crystal	symmetry	functional	remark	electron effective mass [electron masses]
Tl₂CaGeS₄	I-42m, tetragonal	r2SCAN+SOC	-	0.55
CsBeAs	C2/m, monoclinic	r²SCAN	-	0.73
LuTaO₄	Cmcm, orthorhombic	optB86b-vdW	-	0.53
Sc₂YAlN₄	P4mm, tetragonal	HISS	-	0.31
RbKNb₂O₆	R3m, rhombohedral	AM05	-	0.92
ZnVO₃	Cmcm, orthorhombic	LDA	-	1.55
Hg₂SnGeP₄	I-4, tetragonal	HSE	-	0.04
Ba4SrAu2S4O4	Immm	GGA-PBEsol	-	0.37
Li₂LaBiTe₄	P2/m, monoclinic	AM05	-	0.26
LiAgZnSiSe₃Te	P1, triclinic	r²SCAN	-	0.20
ZnAl4As4S	R3m	GAM	-	0.14
TaGaSeCl4	C2	rVV10	doubtful	1.96
MgCu₂SiSe₄	I-42m, tetragonal	HISS	-	0.19
Na₂Li₂HfO₄	C2/m, monoclinic	LDA	-	0.56
KAlSi	P6₃/mmc, hexagonal	r²SCAN	-	0.35
AgAlSiTe4	I-4	LDA	-	0.39
Sc₂InAl₂N₅	R3m, rhombohedral	EV93	-	0.51
Cd₂Hg₂ZnS₅	R3m, rhombohedral	r²SCAN	-	0.09
CsTlIn₂I₄	P2/m, monoclinic	r²SCAN	doubtful	0.36
CdInGaSe2Te2	C2	GGA-PBEsol	-	0.11
Mg₂Zn₃SSe₄	R3m, rhombohedral	TASK	-	0.23
TlVOBr₃Cl	P1, triclinic	rVV10	doubtful	1.10
Mg₂TiGeO₆	R3, rhombohedral	TASK	-	2.00
Mg₃BN₃	P4/mmm, tetragonal	rVV10	doubtful: the gap is so narrow that the bands may be inverted	0.25
HfTiSi₄C₆	Cm, monoclinic	HISS	-	0.36
Al₇GaP₃As₄Sb	Pm, monoclinic	r²SCAN	-	0.31
BaAu₂SnTe₂Se₂	C2, monoclinic	BEEF-vdW	-	0.45
SrCaAuAs	F-43m	TASK	-	0.19
Cd₃WN₄	I-42m, tetragonal	LDA	-	0.76
Fr₃OI	P6₃/mmc, hexagonal	HLE17	-	0.34
ordered Sc₀.₈Ga₀.₂N	Immm, orthorhombic	optB88-vdW	-	0.30
Cs₂SnCl₅I	I4mm, tetragonal	GGA-PBEsol	-	0.45